At the SCAN+rVV10 level, the (010) surface of KNaC2 (space group Pnma) (5.4 Å film) shows a calculated lowest direct bandgap of 3.665 eV.
At the HSE06 level, a (110) thin film of Pb3SnSe4 (~12 Å thick ({100} of the parent cubic lattice)) shows a calculated lowest direct bandgap of 1.158 eV.
According to LDA, Hf3ZrS8 (space group R-3m) has a calculated lowest direct bandgap of 0.855 eV.
According to r2SCAN, Pb4SnSe2Te3 (space group Imm2) has a calculated lowest direct bandgap of 0.591 eV.
According to PBEsol, the (010) surface of RbBr2Cl (space group Cm) (7.7 Å film) has a calculated lowest direct bandgap of 1.899 eV.
According to HSE06, IrPTe (space group Pmn2_1) has a calculated lowest direct bandgap of 1.869 eV.
According to r2SCAN+rVV10, Na3LaCl6 (space group R-3) has a calculated lowest direct bandgap of 5.229 eV.
At the TASK level, FeSeS (space group P2_13) (remark: doubtful: the result may owe much to the strain of another method's geometry) shows a calculated lowest direct bandgap of 1.240 eV.
At the LDA level, AsP5 (space group Cm) shows a calculated lowest direct bandgap of 0.296 eV.
According to HSEsol, an atomically thin sheet of BiInSb2Se6 (space group Cm) (number of layers: 1) has a calculated lowest direct bandgap of 1.584 eV and a hole effective mass (harmonic mean over directions) of 0.751 m0.
At the PBEsol level, the (11-20) facet of SnGe4S3Te2 (space group R3m) (film thickness 4.0 Å) shows a calculated lowest direct bandgap of 1.045 eV.
At the HSE06 level, the (0 0 1) facet of RbO4I (space group I4_1/a) (film thickness 6.5 Å) shows a calculated lowest direct bandgap of 4.943 eV.